DFT (r2SCAN) run on MgYScPt₂ (I4̄m2), (001) plane strained biaxially by +1% finished: unit-cell edge length a = 4.167 angstrom, lattice parameter c = 12.08 angstrom, ρ_calc = 8.683 g/cc, average nearest-neighbor distance ⟨dNN⟩ = 2.778 angstrom, d_min(Y–first shell) = 3.229 angstrom, longest Y–neighbour distance in the first coordination sphere = 3.229 angstrom
hybrid DFT (HSE06) run on BaMgOPo (P63mc), +2% biaxial strain in the (0001) plane finished: unit-cell edge length a = 4.537 angstrom, lattice parameter c = 13.11 angstrom, ρ_calc = 5.492 g/cc, average nearest-neighbor distance ⟨dNN⟩ = 2.344 angstrom, d_min(O–first shell) = 1.888 angstrom, longest O–neighbour distance in the first coordination sphere = 1.888 angstrom
DFT (r2SCAN) run on SrMgAg₂Al₂ (C2/m) finished: unit-cell edge length a = 7.832 angstrom, b-axis length = 4.546 angstrom, lattice parameter c = 7.569 angstrom, ρ_calc = 4.703 g/cc, average nearest-neighbor distance ⟨dNN⟩ = 2.820 angstrom, avg. distance from Al to its 10 NNs = 3.017 angstrom
DFT (r2SCAN) run on Ru, uniaxial [112̄0] strain of +3% finished: unit-cell edge length a = 2.708 angstrom, lattice parameter c = 4.240 angstrom, ρ_calc = 12.25 g/cc, average nearest-neighbor distance ⟨dNN⟩ = 2.633 angstrom, d_min(Ru–first shell) = 2.633 angstrom, longest Ru–neighbour distance in the first coordination sphere = 2.782 angstrom [experiment: unstrained Ru (hcp, P63/mmc): a = 2.699, c = 4.273 Å, density = 12.36 g/cm³ (293 K, X-ray diffraction)]
DFT (r2SCAN) run on LaIrNi (Imma) finished: unit-cell edge length a = 5.192 angstrom, b-axis length = 5.491 angstrom, lattice parameter c = 7.410 angstrom, ρ_calc = 12.26 g/cc, average nearest-neighbor distance ⟨dNN⟩ = 2.762 angstrom
DFT (r2SCAN) run on Li₂Ta₂SeS₃ (P3m1), uniaxial [11̄00] strain of -1.5% finished: unit-cell edge length a = 3.348 angstrom, lattice parameter c = 13.15 angstrom, ρ_calc = 7.101 g/cc, average nearest-neighbor distance ⟨dNN⟩ = 2.507 angstrom, d_min(Se–first shell) = 2.581 angstrom, longest Se–neighbour distance in the first coordination sphere = 2.658 angstrom
DFT (r2SCAN) run on In₄Ga₃P₃As₄ (R3m) finished: unit-cell edge length a = 4.123 angstrom, lattice parameter c = 70.95 angstrom, ρ_calc = 5.061 g/cc, average nearest-neighbor distance ⟨dNN⟩ = 2.481 angstrom, d_min(As–first shell) = 2.443 angstrom, longest As–neighbour distance in the first coordination sphere = 2.644 angstrom
DFT (r2SCAN) run on MgCdSTe (Pmm2) finished: unit-cell edge length a = 4.348 angstrom, b-axis length = 4.376 angstrom, lattice parameter c = 6.058 angstrom, ρ_calc = 4.271 g/cc, average nearest-neighbor distance ⟨dNN⟩ = 2.586 angstrom, d_min(Te–first shell) = 2.761 angstrom